junction between GaP1−xSbx (x = 0.6875) and AlP1−xSbx (x = 0.625) grown on InP(001) by HSE06 + SOC -> hole barrier from the first layer into the second 0.485 eV, computed second layer's gap 1.383 eV